First-principles data

We ran r2SCAN on Fe6Co4NiPt (space group C2/m) and found that its density of states within about 0.4 eV of the Fermi energy is 0.670 states/eV per atom, its spin polarization near the Fermi level is -59.16 % and its maximum local spin moment is 3.136 μB.
We ran LDA on the Vac_Ti⁰ defect in Ti₂CSn MAX phase (relative to the pure elements, supercell of 32 atoms) (remark: doubtful: it includes the strain energy of another functional's geometry) and found that its energy of formation is 4.34 eV.
When CoNiGeSi(010) surface (space group Pmc2₁) (5.8 Å thick film) is calculated with PBEsol, the density of states within about 0.2 eV of the Fermi energy is 0.505 states/eV per atom.
When Mg8ZnCdO10 (space group C2/m) is calculated with PBEsol (remark: doubtful: it includes the strain energy of another functional's geometry), the heat of formation is -2.63 eV/atom.
We ran PBE+D3(BJ) on a 2D slab of HfZrSe₄ (space group P2₁/m) (1 monolayer) and found that its cleavage energy is 0.44 J/m^2.
We ran PBE on Hf₄C₃N (space group Pm3̄m) and found that its density of states within about 0.4 eV of the Fermi energy is 0.174 states/eV per atom, its isotropic shear modulus μ (Hill approximation) is 191.6 GPa, its Hill-averaged Young's modulus is 457.4 GPa, its polycrystalline Poisson's ratio ν (Hill average) is 0.193, its aggregate compressional wave velocity VP is 6.270 km/s and its polycrystalline shear wave velocity is 3.865 km/s.
When a 2D slab of PdTa₂S₂Se₄ (space group Cm) (1 monolayer) is calculated with PBE+D3(BJ), the calculated Eg is 0.00 eV.
When tetragonal tungsten(VI) oxide(100) surface (space group P4/ncc) (7.9 Å thick film) is calculated with PBE, the ionization energy is 8.35 eV.
We ran LDA on the Se_Te⁰ defect (3-fold site) in ZrMoSe₂Te₂ (space group Pm) (24-atom simulation cell) and found that its density of states within about 0.4 eV of the Fermi energy is 0.491 states/eV per atom.
When Rh₂Sn(010) surface (space group Pnma) (6.3 Å thick film) is calculated with PBEsol, the density of states within about 0.2 eV of the Fermi energy is 1.047 states/eV per atom.
We ran PBEsol on Y₂TaNbO₈ (space group C2) and found that its lattice parameter along the a axis is 6.959 Å, its lattice constant b is 10.90 Å, its c is 5.047 Å, its density is 6.643 g/cc, its mean nearest-neighbor separation is 1.959 Å and its mean Ta–neighbor distance (4 nearest neighbors) is 1.910 Å.
When a neutral In vacancy (site 3 of 3) in ScInN2 (space group Amm2) (24-atom cell) is calculated with PBE (remark: doubtful), the net spin magnetic moment per cell is 0.286 μB and the maximum local spin moment is 0.051 μB.
When RbNaClI(110) surface (space group P4mm) (9.7 Å thick film) is calculated with HSE06@PBE, the CBM depth below vacuum is 1.65 eV.
We ran LDA on the As_S defect (next to 3 Hf) in HfZrS₄ (space group P3̄m1) (+1.5% (0001) epitaxial strain, dopant fraction 1/16) (remark: doubtful: it includes the strain energy of another functional's geometry) and found that its substitutional energy is 2.75 eV.
We ran r2SCAN on a neutral As vacancy (site 6 of 8) in GaAlAs2 (space group Cm) (32-atom cell, from the pure elements) (remark: doubtful: it includes the strain energy of another functional's geometry) and found that its energy of formation is 4.01 eV.
We ran HSE06 on a (100) surface slab of HfTiO₄ (hafnium titanate) (≈8-Å-thick layer) and found that its calculated Eg is 4.64 eV.